Si; GGA-PBE; calculated Eg: 0.64 eV; vs expt.: band gap 1.14 eV (undoped)